## Fe2SN3 (space group Pm)
r2SCAN results
remark: doubtful: the cell isn't fully relaxed
volume: 9 Å^3/atom

## hexagonal BaHfAs₂ (space group P6₃/mmc, hexagonal)
PBEsol results
volume: 25 Å^3/atom